First-principles data

| compound | symmetry | case | theory | remark | result |
|---|---|---|---|---|---|
| SrMgH4 | Cmc21 | electrons | HSE06+SOC | - | highest power factor normalised by the relaxation time at room temperature 11 ×10¹⁰ W/(m K² s); highest power factor normalised by the relaxation time at 600 K 28 ×10¹⁰ W/(m K² s); highest power factor normalised by the relaxation time at 900 K 44 ×10¹⁰ W/(m K² s) |
| BiScO3 (bismuth scandate) | R3c | holes in the valence band | r2SCAN+SOC | - | highest power factor normalised by the relaxation time at room temperature 35 ×10¹⁰ W/(m K² s); highest power factor normalised by the relaxation time at 600 K 43 ×10¹⁰ W/(m K² s); highest power factor normalised by the relaxation time at 900 K 44 ×10¹⁰ W/(m K² s) |
| Ga2ZnSe2S2 | C2 | holes in the valence band | HSE06+SOC | - | highest power factor normalised by the relaxation time at room temperature 15 ×10¹⁰ W/(m K² s); highest power factor normalised by the relaxation time at 600 K 42 ×10¹⁰ W/(m K² s); highest power factor normalised by the relaxation time at 900 K 66 ×10¹⁰ W/(m K² s) |
| Zn2Ba3As4 | C2/m | electrons as charge carriers | r2SCAN+SOC | The undoped crystal's own electrons and holes change the coefficient by 10 μV/K or more up to 10²⁰ per cm³ at 300 K, up to 10²⁰ at 600 K and up to 10²⁰ at 900 K, and the second set's often at heavier doping and lower temperature too. Those values hang on the overlap, and on giving electrons and holes the same relaxation time. r2SCAN can close a real gap. HSE06 gives these bands no gap | highest power factor normalised by the relaxation time at room temperature 3.1 ×10¹⁰ W/(m K² s); highest power factor normalised by the relaxation time at 600 K 5.0 ×10¹⁰ W/(m K² s); highest power factor normalised by the relaxation time at 900 K 7.7 ×10¹⁰ W/(m K² s) |
| SrP2 | P21/c | holes in the valence band | HSE06+SOC | - | highest power factor normalised by the relaxation time at room temperature 6.4 ×10¹⁰ W/(m K² s); highest power factor normalised by the relaxation time at 600 K 15 ×10¹⁰ W/(m K² s); highest power factor normalised by the relaxation time at 900 K 25 ×10¹⁰ W/(m K² s) |
| h-yttrium indium oxide | - | electrons as charge carriers | HSE06+SOC | - | highest power factor normalised by the relaxation time at room temperature 2.5 ×10¹⁰ W/(m K² s); highest power factor normalised by the relaxation time at 600 K 7.4 ×10¹⁰ W/(m K² s); highest power factor normalised by the relaxation time at 900 K 13 ×10¹⁰ W/(m K² s) |
| Ba2BiScO5 | Cmc21 | holes | HSE06+SOC | The holes are so heavy that they may hop rather than move in bands, which the calculation assumes | highest power factor normalised by the relaxation time at room temperature 11 ×10¹⁰ W/(m K² s); highest power factor normalised by the relaxation time at 600 K 17 ×10¹⁰ W/(m K² s); highest power factor normalised by the relaxation time at 900 K 19 ×10¹⁰ W/(m K² s) |
| GaGeAsS | P3m1 | holes in the valence band | HSE06+SOC | - | highest power factor normalised by the relaxation time at room temperature 6.0 ×10¹⁰ W/(m K² s); highest power factor normalised by the relaxation time at 600 K 15 ×10¹⁰ W/(m K² s); highest power factor normalised by the relaxation time at 900 K 26 ×10¹⁰ W/(m K² s) |
| NiLa4O8 | Cmmm | electrons as charge carriers | r2SCAN+U+SOC | The undoped crystal's own electrons and holes change the coefficient by 10 μV/K or more up to 10¹⁹ per cm³ at 900 K, and the second set's often at heavier doping and lower temperature too. Those values hang on the gap, and on giving electrons and holes the same relaxation time. HSE06 gives these bands a gap of 2.18 eV | highest power factor normalised by the relaxation time at room temperature 8.9 ×10¹⁰ W/(m K² s); highest power factor normalised by the relaxation time at 600 K 12 ×10¹⁰ W/(m K² s); highest power factor normalised by the relaxation time at 900 K 11 ×10¹⁰ W/(m K² s) |
| Ba4Te2SeS | P2/m | electrons as charge carriers | HSE06+SOC | - | highest power factor normalised by the relaxation time at room temperature 10 ×10¹⁰ W/(m K² s); highest power factor normalised by the relaxation time at 600 K 29 ×10¹⁰ W/(m K² s); highest power factor normalised by the relaxation time at 900 K 52 ×10¹⁰ W/(m K² s) |
| tetragonal TlS | I4/mcm | electrons | HSE06+SOC | - | largest ratio of power factor to scattering time at room temperature with a thermopower of at least 100 μV/K in magnitude 9.7 ×10¹⁰ W/(m K² s); largest ratio of power factor to scattering time at 600 K with a thermopower of at least 100 μV/K in magnitude 39 ×10¹⁰ W/(m K² s) |
| IrSnS | P21/c | holes in the valence band | HSE06+SOC | - | largest ratio of power factor to scattering time at room temperature with a thermopower of at least 100 μV/K in magnitude 3.8 ×10¹⁰ W/(m K² s); largest ratio of power factor to scattering time at 600 K with a thermopower of at least 100 μV/K in magnitude 11 ×10¹⁰ W/(m K² s); largest ratio of power factor to scattering time at 900 K with a thermopower of at least 100 μV/K in magnitude 24 ×10¹⁰ W/(m K² s) |
| KMnO4 (potassium permanganate) | Pnma | holes in the valence band | HSE06+SOC | The holes are so heavy that they may hop rather than move in bands, which the calculation assumes | highest power factor normalised by the relaxation time at room temperature 11 ×10¹⁰ W/(m K² s); highest power factor normalised by the relaxation time at 600 K 14 ×10¹⁰ W/(m K² s); highest power factor normalised by the relaxation time at 900 K 14 ×10¹⁰ W/(m K² s) |
| CsHSi2O5 | Pnma | electrons as charge carriers | r2SCAN+SOC | - | highest power factor normalised by the relaxation time at room temperature 2.9 ×10¹⁰ W/(m K² s); highest power factor normalised by the relaxation time at 600 K 8.5 ×10¹⁰ W/(m K² s); highest power factor normalised by the relaxation time at 900 K 15 ×10¹⁰ W/(m K² s) |
| orthorhombic dicalcium germanide | - | electrons as charge carriers | HSE06+SOC | - | highest power factor normalised by the relaxation time at room temperature 9.1 ×10¹⁰ W/(m K² s); highest power factor normalised by the relaxation time at 600 K 28 ×10¹⁰ W/(m K² s); highest power factor normalised by the relaxation time at 900 K 51 ×10¹⁰ W/(m K² s) |
| Na2Se2 (sodium diselenide) | P63/mmc | holes in the valence band | HSE06+SOC | - | highest power factor normalised by the relaxation time at room temperature 13 ×10¹⁰ W/(m K² s); highest power factor normalised by the relaxation time at 600 K 37 ×10¹⁰ W/(m K² s); highest power factor normalised by the relaxation time at 900 K 55 ×10¹⁰ W/(m K² s) |